compound  system  functional  remark  electron barrier height for polarization directed away from the interface [eV]  electron Schottky barrier height with polarization pointing toward the interface [eV]  p-type Schottky barrier with polarisation pointing away from the interface [eV]  hole barrier height for polarization directed toward the interface [eV]
short-circuited Pt/PbZr<sub>0.5</sub>Ti<sub>0.5</sub>O<sub>3</sub>/Pt heterostructure (tetragonal P4mm film, all layers (001)-oriented)  17 cation planes thick, ending in (Zr,Ti)O2, ordered alloy, fcc Pt strained to fit the film, abrupt single-domain model  r2SCAN+rVV10  the same calculation in HSE06 missed its lab check  1.48  1.06  1.33  1.74
zero-bias MIM junction of FE Hf<sub>0.5</sub>Zr<sub>0.5</sub>O<sub>2</sub>(001) (Pca2_1) with Mo(110) on both sides  8 cation planes thick, ordered alloy, bcc Mo strained to fit the film, abrupt single-domain model, polarization counted from cubic fluorite, with 1/2 O removed for each outermost cation at its top interface, polarized away from the top interface  PBEsol with a finer k-mesh on r2SCAN+rVV10 geometries  the same calculation in HSE06 missed its lab check  1.24  1.22  2.81  2.82
zero-bias MIM junction of FE Hf<sub>0.5</sub>Zr<sub>0.5</sub>O<sub>2</sub>(111) (Pca2_1) with Ru(0001) on both sides  hcp ruthenium strained onto a cation-ordered film of 10 cation planes, sharp-interface monodomain model, polarization relative to the cubic CaF₂-type structure  PBEsol with a finer k-mesh on r2SCAN+rVV10 geometries  the same calculation in HSE06 missed its lab check  1.56  1.76  2.46  2.26
zero-bias MIM junction of FE Hf<sub>0.5</sub>Zr<sub>0.5</sub>O<sub>2</sub>(001) (Pca2_1) with W(110) on both sides  8 cation planes thick, ordered alloy, bcc W strained to fit the film, abrupt single-domain model, polarization counted from cubic fluorite, with 1/2 O removed and 1/2 F added for each outermost cation at its top interface, polarized toward the top interface  HSE06 band edges on the r2SCAN+rVV10 line-up  this method missed its lab check  2.07  2.19  3.70  3.58
tetragonal (P4mm) BaTiO<sub>3</sub>(001) sandwiched between SrO-terminated SrRuO<sub>3</sub>(001) electrodes under short-circuit conditions  t<sub>FE</sub> = 17 cation layers, TiO<sub>2</sub>-terminated, film strain ε<sub>xx</sub> = ε<sub>yy</sub> = -2%, cubic perovskite SrRuO<sub>3</sub> strained to the FE lattice, sharp interfaces, single domain  r2SCAN+rVV10  the same calculation in HSE06 missed its lab check; sensitive to spin; a band edge is near the Fermi level in r2SCAN+rVV10, so carriers may spill into the film  1.38  0.14  0.88  2.12
a shorted capacitor of wurtzite AlN (0001) between Mo(110) electrodes  10 cation planes thick, bcc Mo strained to fit the film, abrupt single-domain model  PBEsol on r2SCAN+rVV10 geometries  the same calculation in HSE06 missed its lab check  1.85  2.45  2.38  1.78
short-circuited V/PbTiO<sub>3</sub>/V heterostructure (tetragonal P4mm film, all layers (001)-oriented)  ferroelectric thickness 17 cation layers, PbO terminal planes, bcc vanadium contacts strained to match the film, ideally abrupt interfaces, one domain  r2SCAN+rVV10  the same calculation in HSE06 missed its lab check; the electrode is strained by up to 7.9%; carriers spilled into the film in r2SCAN+rVV10, so barriers and fields reflect a pinned band edge, not the interface  -0.01  0.09  2.07  1.97